Simulation summary

Crystal & Symmetry & Functional & Remark & Threshold energy for direct absorption of 1 per micrometer [eV] & Computed absorption onset relative to the band gap [eV] & Threshold energy for direct absorption of 10 per micrometer [eV] & Absorption coefficient at 589 nm from direct transitions [per μm] & Photovoltaic efficiency limit of a 0.5 μm film from direct optical transitions [%] \\
\hline
C$_{15}$H$_{12}$Br$_2$O & No. 9 & r2SCAN+rVV10 shifted to the HSE06 gap & - & 3.91 & 0.05 & 4.10 & 0.00 & 0.1 \\
CaBiF$_5$ & No. 14 & r2SCAN shifted to the HSE06 gap + SOC & - & 5.94 & 0.48 & 6.16 & 0.00 & 0.0 \\
MnTiO$_3$ (manganese metatitanate) & No. 167 & r2SCAN+U shifted to the HSE06 gap & - & 3.31 & 0.09 & 3.52 & 0.00 & 2.2 \\
N$_3$S$_3$F$_3$ (thiazyl fluoride trimer) & No. 148 & r2SCAN+rVV10 shifted to the HSE06 gap & - & 5.51 & 0.05 & 5.53 & 0.00 & 0.0 \\
SrZnCo(PO4)2 & P-1 & r2SCAN+U shifted to the HSE06 gap & - & 4.73 & 0.02 & 6.92 & 0.00 & 0.0 \\
KPbSCl & R3m & r2SCAN shifted to the HSE06 gap + SOC & - & 2.78 & 0.11 & 3.24 & 0.00 & 6.8 \\
Ca2MnBr6 & P-31m & r2SCAN+U+rVV10 shifted to the HSE06 gap & - & 5.31 & 0.23 & 5.82 & 0.00 & 0.0 \\
U3F12·H2O & Cm & r2SCAN+U shifted to the HSE06 gap & - & 3.41 & 0.18 & 6.97 & 0.00 & 1.8 \\
MgMnO(AsO4) & P212121 & r2SCAN+U shifted to the HSE06 gap & - & 3.36 & 0.54 & 3.65 & 0.00 & 2.4 \\
C5H13NO & P21/c & r2SCAN+rVV10 shifted to the HSE06 gap & - & 6.63 & 0.07 & 8.57 & 0.00 & 0.0 \\
LiLaNpO5 & C2/c & r2SCAN shifted to the HSE06 gap & - & 4.25 & 0.45 & 5.08 & 0.00 & 0.0 \\
TbVO$_4$ (terbium orthovanadate) & No. 141 & r2SCAN shifted to the HSE06 gap & 4f levels left out & 4.84 & 0.34 & 5.24 & 0.00 & 0.0 \\
Cu$_2$MoO$_5$ & No. 12 & r2SCAN shifted to the HSE06 gap & - & 3.19 & 0.11 & 3.29 & 0.00 & 2.8 \\
Cs4Ce3NdS8 & R-3m & r2SCAN+rVV10 shifted to the HSE06 gap & 4f levels left out & 2.90 & 0.11 & 5.21 & 0.00 & 5.0 \\
LaSeF & Pnma & r2SCAN+rVV10 shifted to the HSE06 gap & - & 4.09 & 0.09 & 4.16 & 0.00 & 0.0 \\
monoclinic NaCo(SO4)F·2H2O & #11 & r2SCAN+U shifted to the HSE06 gap & - & 5.65 & 0.55 & 7.21 & 0.00 & 0.0 \\